DFT results

| formula | system | method | remark | ΔEB(Al 2p3/2) relative to the substrate line [eV] |
|---|---|---|---|---|
| amorphous Al2O3 with 7.2 OH per nm² | surface Al atom (bonded to 5 O, and to F of the adsorbate; 2.0 Å below the adsorbate-free surface's top heavy atom) beside intact adsorbed CH3F, coverage 0.90 per nm² | HSE06 ΔSCF on r2SCAN+rVV10 geometries | its lab check passed, but had no case like this; one small patch, and a learned potential made the glass; the surface is metastable, as it has a lower form | 0.92 |